Simulation summary

compound & symmetry & system & theory & softest optical mode frequency at q = 0 (negative if unstable) [cm⁻¹] \\
\hline
WAl$_2$Cu & No. 123 & - & GGA-PBEsol & 93.03 \\
ThOHI & R-3m & - & rVV10 & 47.64 \\
BaBi$_2$O$_4$ & No. 12 & biaxially strained by +2.4% in the (100) plane, cell otherwise fixed & HSE06+D3(BJ) & 40.05 \\
SrZnAsI & No. 166 & - & r2SCAN+D3(BJ) & 27.94 \\